Simulation summary

Calculations on WYSrBaO₆ in P1̄, #2 with r²SCAN+U yield an average QTAIM atomic volume of Ba of 22.1 Å³, an average QTAIM atomic volume of Sr of 17.2 Å³, an average QTAIM atomic volume of Y of 11.9 Å³, an average QTAIM atomic volume of W of 9.5 Å³ and an average QTAIM atomic volume of O of 14.0 Å³.
With r2SCAN meta-GGA, we obtain for Ti2AgN in Cmcm an ε_2^inter(3 eV) of 11 and an ε_2^inter(5 eV) of 8.1.
With HSE06 hybrid DFT, we obtain for VZrO₄ in P2₁/c, #14 a calculated min. direct gap of 2.45 eV.
With r2SCAN meta-GGA, we obtain for MgPtAl3 in P21/m an elastic modulus c46 of 0.5 GPa.